rhombohedral Zn₈LaCa₃ (space group #160); DFT (r2SCAN); interband ε2 (0.5 eV) 99; interband ε2 (0.75 eV) 60; interband ε2 (1 eV) 48; interband ε2 (1.25 eV) 46; interband ε2 (1.5 eV) 32; interband ε2 (2 eV) 12
RhHfTe4 (space group P2/m); r2SCAN+rVV10; interband ε2 (3 eV) 10; interband ε2 (5 eV) 7.9
tetragonal GaCrIr₂ (space group #123); DFT (r2SCAN); interband ε2 (3 eV) 29; interband ε2 (5 eV) 8.3
orthorhombic Zn₆Ca₅Sr (space group #65); DFT (r2SCAN); interband ε2 (3 eV) 5.2; interband ε2 (5 eV) 3.9
orthorhombic Sn₃Ca₂Sr₅N₂ (space group #65); DFT (r2SCAN); interband ε2 (3 eV) 12; interband ε2 (5 eV) 4.6
orthorhombic GaMg₂La (space group #63); DFT (r2SCAN); interband ε2 (3 eV) 8.7; interband ε2 (5 eV) 5.5
tetragonal Zr₄N₃ (space group #139); DFT (r2SCAN); interband ε2 (0.5 eV) 51; interband ε2 (0.75 eV) 46; interband ε2 (1 eV) 42; interband ε2 (1.25 eV) 28; interband ε2 (1.5 eV) 22; interband ε2 (2 eV) 14
tetragonal InMg₃Te₄ (space group #121); r2SCAN+rVV10; interband ε2 (3 eV) 4.8; interband ε2 (5 eV) 15
YScAl (space group Cmcm); DFT (r2SCAN); interband ε2 (3 eV) 12; interband ε2 (5 eV) 5.0
orthorhombic RuMn₃Ta₄ (space group #47); DFT (r2SCAN); interband ε2 (0.5 eV) 29; interband ε2 (0.75 eV) 21; interband ε2 (1 eV) 17; interband ε2 (1.25 eV) 18; interband ε2 (1.5 eV) 21; interband ε2 (2 eV) 31
trigonal ScLa₂S₃ (space group #164); DFT (r2SCAN); interband ε2 (0.5 eV) 42; interband ε2 (0.75 eV) 9.2; interband ε2 (1 eV) 4.0; interband ε2 (1.25 eV) 2.7; interband ε2 (1.5 eV) 2.5; interband ε2 (2 eV) 2.2
cubic Al₂Ni₆Ho₃ (space group #229); DFT (r2SCAN); interband ε2 (3 eV) 9.7; interband ε2 (5 eV) 6.3
tetragonal Ru₂CaGeP (space group #107); DFT (r2SCAN); interband ε2 (0.5 eV) 23; interband ε2 (0.75 eV) 14; interband ε2 (1 eV) 15; interband ε2 (1.25 eV) 14; interband ε2 (1.5 eV) 12; interband ε2 (2 eV) 16
rhombohedral Au₂Pd₇La₃ (space group #166); DFT (r2SCAN); interband ε2 (0.5 eV) 86; interband ε2 (0.75 eV) 48; interband ε2 (1 eV) 30; interband ε2 (1.25 eV) 30; interband ε2 (1.5 eV) 29; interband ε2 (2 eV) 20
NaCl3 (space group Pm-3n); DFT (r2SCAN); interband ε2 (0.5 eV) 12; interband ε2 (0.75 eV) 8.9; interband ε2 (1 eV) 7.3; interband ε2 (1.25 eV) 4.2; interband ε2 (1.5 eV) 2.4; interband ε2 (2 eV) 1.1
hexagonal Ni₂ZrYP₂ (space group #194); DFT (r2SCAN); interband ε2 (3 eV) 11; interband ε2 (5 eV) 10